[r²SCAN with HSE06 band edges] cubic STO, Re atom occupying a Ti lattice site (Re_Ti) (remark: spin-orbit coupling matters here, and is left out; less sure for a partly filled d or f shell; a charge may not be stable; the host's gap is unsure): transition level above valence band (+3/+2) = 2.08 eV, transition level below conduction band (+3/+2) = 1.25 eV, transition level above valence band (+2/+1) = 2.26 eV, transition level below conduction band (+2/+1) = 1.07 eV
[rev-vdW-DF2] CH on Si-terminated tetragonal WSi2(112) in the presence of preadsorbed fluorine (4.8 × 10¹⁴ atoms/cm²), A = 1.24 nm²: shortest bond from adsorbate C to surface Si = 1.81 Å, shortest bond from adsorbate C to surface W = 2.31 Å, C-H bond length within the adsorbate = 1.10 Å
[r²SCAN molecular dynamics] clean W(110) surface after addition of 14.2 F/nm², recoil ejection of F from the surface, PKA: outermost F with 2 F–W bonds to the surface, E_PKA = 5.66 eV, direction: outward normal, cell: 0.85 nm², temperature: 0 K, one trajectory: force pulling the F back (at 7.38 fs) = 3.32 eV/Å, force pulling the F back (at 16.2 fs) = 2.67 eV/Å, force pulling the F back (at 25.38 fs) = 1.82 eV/Å, force pulling the F back (at 39.2 fs) = 0.75 eV/Å, force pulling the F back (at 55.61 fs) = 0.38 eV/Å
[r²SCAN+rVV10 on r²SCAN geometries] CaO in Fm-3m, cleavage on the (211) plane, with a stepped cut in a cell of 6.78 × 8.30 Å (remark: not checked against measurements): relaxed work of separation (both faces together, for the lowest structure found in r2SCAN) = 3.82 J/m²